{"compound": "ThSi2-type YSi2", "space_group": "I41/amd", "system": "+2.4% biaxial strain in the (001) plane", "method": "HSE06 hybrid DFT", "calculated energy band gap [eV]": 0.00, "experiment": "unstrained YSi2 (phase not stated): band gap = 0 eV (metallic, no gap)"}
{"compound": "Na2O", "space_group": "P63/mmc", "method": "HSE06 hybrid DFT", "remark": "doubtful: it relaxed to a cell whose proportions differ from the given one's by over 8%", "calculated energy band gap [eV]": 1.60}
{"compound": "AuFeSb4", "space_group": "P2/m", "method": "WC", "calculated energy band gap [eV]": 0.00}
{"compound": "Ti2CN", "space_group": "C2/m", "system": "+3% uniaxial strain along [100], other dimensions held", "method": "DFT (PBEsol)", "calculated energy band gap [eV]": 0.00}
{"compound": "Bi3O16SbV4", "space_group": "P2", "system": "+1.6% biaxial strain in the (100) plane", "method": "DFT (PBEsol)", "calculated energy band gap [eV]": 1.97}
{"compound": "Co6IrMo", "space_group": "P4/mmm", "method": "LDA (VWN)", "calculated energy band gap [eV]": 0.00}
{"compound": "BiRuTi6", "space_group": "Pm-3", "system": "at 6 GPa", "method": "DFT-LDA", "calculated energy band gap [eV]": 0.00}
{"compound": "CuHf2InO6", "space_group": "R3", "method": "DFT (PBEsol)", "calculated energy band gap [eV]": 1.10}
{"compound": "O8SSeTe2", "space_group": "Cm", "system": "+1% uniaxial strain along [010]", "method": "DFT (PBEsol)", "calculated energy band gap [eV]": 2.61}
{"compound": "Ge3Mo2Ni2Si", "space_group": "Pm", "method": "r2SCAN meta-GGA", "calculated energy band gap [eV]": 0.00}
{"compound": "CrNbSi6Ta4", "space_group": "P2/m", "method": "HSE06 hybrid DFT", "calculated energy band gap [eV]": 0.00}
{"compound": "MgHgPb2As4", "space_group": "I-4", "method": "PBEsol+D3", "calculated energy band gap [eV]": 0.00}